DFT results

formula, symmetry, functional, average volume per atom [Å^3/atom]
Zn6NbMn, P4/mmm, HSE06, 15